{"formula": "ZrWTi3C5", "sg": "R3m, #160", "xc": "r2SCAN", "length of lattice vector a [Å]": 3.117, "unit-cell edge length c [Å]": 38.26}